Simulation summary

Q: What does DFT-HSE06 give for the carbon-zirconium pair (CO–ZrHf) in polar orthorhombic HfO$_{2}$ (Pca2$_{1}$, orthorhombic) (charge +1, spin 1/2, on the O site with 4 Hf at a mean 2.18 Å, about C1 symmetry, nucleus: Hf with 6 O at 2.02 to 2.35 Å and 1 C at 2.52 Å, 2.52 Å from the atom with the most spin) (remark: the electron may be partly the host's own; the isotropic part lacks core polarization)?
A: The principal ¹⁷⁷Hf hyperfine value (smallest in size) is 21.1 MHz, the principal ¹⁷⁷Hf hyperfine value (middle in size) is 21.9 MHz and the principal ¹⁷⁷Hf hyperfine value (largest in size) is 42.2 MHz.

Task: estimate the ωB97M-V//ωB97X-D3(BJ) result for the gas-phase protolysis Al(CH3)(NH2)2 + NH3 → Al(NH2)3 + CH4 (remark: this method missed its lab check on activation energies).
Answer: activation enthalpy at 298 K (from separated reactants, singlet path) 48.8 kJ/mol

Q: What does binary-encounter-Bethe (BEB) theory on G0W0 levels//ωB97X-D3(BJ) give for gaseous BrF4 (name: bromine tetrafluoride) (remark: not checked against measurements)?
A: The electron energy at the peak of the ionization cross section is 110 eV.

Q: What does optB88-vdW//rev-vdW-DF2 give for NH2 adsorbed on Ir(111) precovered with 7.8 CO per nm² (1.03 nm² cell) (remark: the same calculation in rev-vdW-DF2 missed its lab check on clean surfaces; the layer rearranges into a higher form than its reference, and a lower one may exist)?
A: The formation energy (against NH3(g) and H2(g)) is -0.13 eV and the change in adsorption energy from the clean surface (positive if weaker) is 0.34 eV.

Task: estimate the harmonic transition-state theory on rev-vdW-DF2 result for the bond-breaking step that turns adsorbed Al(CH$_{3}$)ClF into adsorbed Al(CH$_{3}$)F plus chlorine adatom on Al/Ru-terminated RuAl(110) (remark: this method missed its lab check on barriers).
Answer: log10 of the forward rate constant in s⁻¹ (200 °C) 11.6, log10 of the forward rate constant in s⁻¹ (300 °C) 11.8, log10 of the forward rate constant in s⁻¹ (400 °C) 11.9, log10 of the backward rate constant in s⁻¹ (300 °C, per site at unit coverages) 11.8 and log10 of the reaction probability per collision from the gas (300 °C) 0.0

Task: estimate the RPBE//rev-vdW-DF2 result for CH$_{3}$OH* → CH$_{3}$* + OH* on CH$_{2}$CHCH$_{2}$-precovered Mo(321) (2.7 CH$_{2}$CHCH$_{2}$/nm²) (supercell area of 1.11 nm²) (remark: a structure isn't fully relaxed).
Answer: reverse activation barrier from the separately adsorbed products 2.27 eV and energy of the transition state less that on the clean surface, both relative to the gas 0.60 eV

Q: What does LAK on r2SCAN geometries give for an O atom (bonded to 3 In; 2.78 Å from the defect) at interstitial H (charge -1; as a hydroxyl; nearest metals In at 2.6 Å, In at 2.6 Å, In at 2.7 Å, Ga at 3.1 Å and In at 3.1 Å) in In-Ga-Zn oxide (amorphous, 4:1:1 metal atomic ratio) (remark: such values missed their lab check; a learned potential made the glass; metals trap two of the electrons, and in HSE06 such forms are almost never as stable as charge +1; includes a lasting rearrangement of the glass)?
A: The quadrupole coupling C_Q of ¹⁷O is 4.42 MHz.

Q: What does DFT-r2SCAN give for an O atom (bonded to 1 In and 2 Ga; 2.53 Å from the defect) at an O vacancy (charge 0; the missing O was bonded to 2 In and 2 Ga; nearest metals Ga at 1.8 Å, In at 1.9 Å, Ga at 2.4 Å, In at 2.6 Å and Ga at 3.4 Å) in amorphous InGaZnO4 of low density (5.53 g/cm³) (remark: such values missed their lab check; a learned potential made the glass)?
A: The quadrupole coupling C_Q of ¹⁷O is 4.34 MHz and the field-gradient asymmetry η is 0.53.

Task: estimate the r2SCAN on r2SCAN+rVV10 geometries result for one Kr atom in HfAl$_{2}$O$_{5}$ in the amorphous state (at the minimum-energy site of one simulation cell, centre 0.64 Å from the closest atom of the guest-free glass, closest contact Kr···Al = 2.62 Å) (remark: not checked against measurements; a learned potential made the glass; bonds of the glass change).
Answer: solution energy (from the free gas, negative if bound) 2.12 eV

Task: estimate the optB88-vdW//rev-vdW-DF2 result for the reaction H2* + I* → HI* + H* on Al-terminated θ-CuAl2(001) precovered with 6.8 I per nm² (supercell area of 1.46 nm²) (remark: the same calculation in rev-vdW-DF2 missed its lab check on clean surfaces' barriers; the surface itself rearranges; the path may rise further; only an estimate, as no saddle converged).
Answer: activation barrier from the separately adsorbed reactants 0.73 eV and reverse activation barrier from the separately adsorbed products 0.57 eV

Task: estimate the DFT-r2SCAN result for R3m-phase InGaZnO$_{4}$ doped on the Zn site at Mn/(Mn + Zn) = 11.1 at.% (1.4×10²¹ Mn atoms/cm³) (crystal with separate Ga and Zn layers, neutral dopants in a periodic supercell, undoped r2SCAN lattice parameters, without SOC) (remark: not checked against measurements; the valence band edge is ill-defined).
Answer: calculated mean energy of the second-lowest majority-spin Mn d level in the gap (above the valence band edge) 1.20 eV, calculated bottom of the second-lowest majority-spin Mn d level in the gap (above the valence band edge) 1.15 eV, calculated top of the second-lowest majority-spin Mn d level in the gap (above the valence band edge) 1.25 eV, filling of the second-lowest majority-spin Mn d level in the gap 100 % and share on Mn of the second-lowest majority-spin Mn d level in the gap 69 %

Q: What does PBEsol on HSE06 geometries give for Al on Y's site in cubic Y2O3 (Ia-3) (charge -1, spin 1/2, on the Y site with 6 O at a mean 2.28 Å, about C1 symmetry, nucleus: Y with 6 O at 2.22 to 2.38 Å, 3.83 Å from the atom with the most spin)?
A: The net spin on the atom (in its Voronoi cell) is 0.090 electrons.